Calculated properties

We ran ωB97M-V//r2SCAN+rVV10 on the reaction In(CH3)3(g) → In(CH3)2* + CH3* (dissociative adsorption; In(CH3)2 goes to the P atom and CH3 to the In atom) at the two atoms of one dimer (bare In and bare P) on (2×4) mixed-dimer phase of the bare InP(001) surface (lateral cell area of 2.77 nm²) (remark: not checked against measurements) and found that its pre-reaction adsorption energy, negative when bound is -0.92 eV and its reaction energy from separated reactants to product is -1.38 eV. When a C atom (in C9H10O2Ru; bonded to O and Ru, and to N of the surface) of reacted RuCpEt(CO)2 (inserted into a surface Si-N bond) on NH2/NH-terminated a-Si3N4 (4.3 NH2 nm⁻², 4.3 NH nm⁻²) (adsorption density 0.86 nm⁻²) is calculated with r2SCAN+rVV10 (remark: one small patch, and a learned potential made the glass; the surface is metastable, as it has a lower form; other products may be lower), the bond distance R(C–O) is 1.33 Å, the bond distance R(C–Ru) is 1.95 Å, the interatomic distance of the C-N bond (adsorbate to substrate) is 1.35 Å and the height relative to the topmost heavy atom of the surface before adsorption is 0.2 Å. When Ca-substituted wurtzite ZnO (25% cation-site substitution) ((0001) growth plane, 0% biaxial strain, disorder represented by a single quasi-random Zn36Ca12O48 supercell) is calculated with r2SCAN (remark: not checked against measurements), the open-circuit longitudinal sound velocity along the c axis is 5.93 km/s. When the reaction O-H* + Ru(C6H6)(chd) → O-Ru(C6H6)(chd·H)* (Ru(C6H6)(chd) = (benzene)(1,3-cyclohexadiene)ruthenium) on amorphous SiO2 with 4.1 OH/nm² (slab cell with a surface area of 1.45 nm²) is calculated with HSE06-D3(BJ)//r2SCAN+rVV10 (remark: not checked against measurements; one patch of a glass that a learned potential made; the slab has a lower form), the reaction energy from the separated reactants to the adsorbed products is -1.33 eV. When (Ca, Ta) co-doped anatase TiO2 (1 Ca_Ti + 2 Ta_Ti in 8 f.u.) (lowest in energy of the arrangements tried, relaxed to σ_ij = 0, P1 space group, ideal anatase frame with a ≤ b, one domain, fixed-strain response at 0 K) is calculated with PBEsol (remark: the same calculation in r2SCAN+rVV10 missed its lab check; the cell is polar, so this may be a frozen ferroelectric's response), the ⟨ε_s⟩ is 39.2, the total (electronic + ionic) dielectric constant along a is 39.8, the b-axis static dielectric constant is 54.3 and the ε_c(0) is 23.3. When the gas-phase dissociation AlMe(SiH3) → AlMe + SiH3 is calculated with r2SCAN-D4//ωB97X-D3(BJ) (remark: not checked against measurements), the ΔE_diss(0 K) is 1.63 eV. When the gas-phase reaction YPhCl2 → YCl2 + Ph is calculated with PBE0-D3(BJ), the Y-C bond distance to the departing ligand in the reactant complex is 2.265 Å, the Σ(Wiberg-Mayer bond orders) to the leaving ligand is 0.74, the relaxed force constant of the dissociating bond is 191 N/m, the QTAIM charge of the leaving ligand in the reactant is -0.61 e and the electronic bond dissociation energy without fragment relaxation is 351 kJ mol⁻¹. When the reaction Ni(iPr-amd)2* → Ni(CH3CH(CH3)NC(CH3)NC(CH3)CH3)(iPr-amd)* + H* on Ni-terminated δ-Ni2Si(100) (axes b < a < c) (iPr-amd: N,N'-diisopropylacetamidinate) is calculated with r2SCAN+rVV10//rev-vdW-DF2 (remark: the same calculation in rev-vdW-DF2 missed its lab check; the barrier may be too low, as DFT didn't follow the whole path), the energy barrier for the surface reaction from the adsorbed initial state is 0.92 eV and the E_TS − E(gas-phase reactant) is -2.71 eV. We ran PBEsol + Boltzmann transport with a constant mean free path on SrNi2As2 (I4/mmm) (r2SCAN structure) (remark: not checked against measurements) and found that its three-axis-averaged transverse orbital Δρ/ρ(0) at Bℓ = 100 T nm (ℓ the mean free path) is 1.1 %, its three-axis-averaged transverse orbital Δρ/ρ(0) at Bℓ = 1000 T nm (ℓ the mean free path) is 35 %, its orbital Δρ_∥/ρ_0 averaged over three axes at Bℓ = 100 T·nm is 0.38 % and its orbital Δρ_∥/ρ_0 averaged over three axes at Bℓ = 1000 T·nm is 9.9 %. When gaseous TiCl3 (name: titanium trichloride) is calculated with ωB97X-D3(BJ), the harm. freq. (mode 1/6, ascending) is 86 cm^-1, the harm. freq. (mode 2/6, ascending) is 101 cm^-1, the harm. freq. (mode 3/6, ascending) is 101 cm^-1, the harm. freq. (mode 4/6, ascending) is 376 cm^-1, the harm. freq. (mode 5/6, ascending) is 512 cm^-1 and the harm. freq. (mode 6/6, ascending) is 512 cm^-1. We ran RPBE on the Σ = 19 (331)[1-10] symmetrical tilt GB in fcc Cu (remark: the same calculation in r2SCAN missed its lab check) and found that its GB energy is 0.730 J m-2. When a C atom (bonded to 2 H and 2 C) of intact adsorbed EtCOOH on pristine NiSi(010) in the Pnma setting with b as the smallest lattice parameter (adsorption density 0.89 nm⁻²) is calculated with r2SCAN ΔSCF on r2SCAN+rVV10 geometries (remark: not checked against measurements; the thin slab distorts; the surface is metastable, as it has a lower form; at best metastable, as a reacted form is lower; a bond of the surface opens), the core-level C 1s binding-energy shift (relative to C bonded to 2 H and 2 C in gaseous EtCOOH, after adding the adsorbate-free surface's work function) is -1.99 eV, the initial-state part of the C 1s shift (relative to C bonded to 2 H and 2 C in gaseous EtCOOH, after adding the adsorbate-free surface's work function) is 0.09 eV and the final-state (screening) part of the C 1s shift (relative to C bonded to 2 H and 2 C in gaseous EtCOOH, after adding the adsorbate-free surface's work function) is -2.08 eV. When an adatom of O on the S face on free-standing monolayer MoSSe (Janus 2H) is calculated with r2SCAN+rVV10, the most stable charge state for E_F at midgap is 0.00 e. When the aqueous equilibrium [Cu(H2O)6]²⁺ + CHO2⁻ ⇌ [Cu(CHO2)(H2O)5]⁺ + H2O (ligand, in any protonation state: formate) is calculated with ωB97M-V/SMD//B3LYP-D4 with no outer waters (remark: this method missed its lab check; the method's mean absolute error on like measurements is 8.1 log units), the log10 of the association constant at 25 °C is 8.6 and the standard reaction Gibbs energy at 25 °C is -49.4 kJ mol⁻¹. When the gas-phase DI channel e⁻ + SeCl(NH2) → 2e⁻ + Se(NH2)⁺ + Cl is calculated with CCSD(T)//ωB97X-D3(BJ) (remark: not checked against measurements), the thermochemical threshold at 0 K is 11.02 eV. We ran r2SCAN on Pca2₁ ZrO2 with 6.25% Y on cation sites, compensated by vacancies on 1.56% of O sites ((111) growth plane, +1% biaxial strain, disorder represented by a single quasi-random Zr30Y2O63 supercell) (remark: not checked against measurements) and found that its one third of the trace of the static dielectric tensor at fixed strain is 27.7, its film k value (static, out-of-plane, fixed strain) is 26.8, its mean electronic dielectric constant is 4.94, its low-frequency dielectric constant along [100], the long axis, at constant strain is 22.3, its ε_b at fixed strain (static) is 29.2 and its static k value along the polar c axis at fixed strain is 31.7.